## molecule of O₂ occupying an interstice of an amorphous InGaZnO₄ network quenched at 270 kelvin per picosecond, site adjoining a void, optimized at q = 0 to O₂ of spin multiplicity 3, one O with a 2.57 Å bond to In, the other with no M–O bond
r2SCAN meta-GGA results
remark: a learned potential made the glass; not checked against measurements, and a related check on crystals missed; one site in one model
Ec − ε(0/2−): 0.35 eV
Ec − ε(0/1−): 0.53 eV
Ec − ε(1−/2−): 0.18 eV

## OH-terminated SiO₂(101) (α-cristobalite, single silanols, 4.9 OH nm⁻²), etch step (*CH2)SiF2(CH3) + H2O(g) → *CH3 + SiF2(CH3)(OH)(g) (H2O breaking the last Si-C back bond), 1.63 nm² supercell
r2SCAN+rVV10 results
final-state length of the newly formed C–H bond: 1.09 Å